compound & symmetry & system & experimental value & method & remark & result \\
\hline
SrCoRuO5 & C2/c & - & - & r2SCAN+U & - & calculated density 5.28 g/cm^3; decomposition energy ΔE$_d$ (compound minus competing phases) 38 meV atom⁻¹ \\
vysotskite (palladium(II) sulfide) & - & - & band gap 1.6 eV & evGW0 from r2SCAN & - & minimum vertical QP gap in eigenvalue-only self-consistent GW with fixed W (evGW0) 0.82 eV \\
AgHg$_2$AlSe$_4$ & #121 & - & - & r2SCAN meta-GGA & - & optical dielectric constant calculated with r2SCAN 8.96 \\
NiRuGa$_2$ & #123 & (1 1 1) surface plane & - & RPBE & on (111), next to Ru & activation barrier E$_a$ for H$_2$S(ads) dissociation calculated with the RPBE functional 0.37 eV; transition-state energy E$_{TS}$ for dissociative adsorption of H$_2$S with the RPBE functional -0.091 eV \\